First-principles data

CsKO [P4/nmm] / HSE06 / calculated minimum direct band gap: 2.86 eV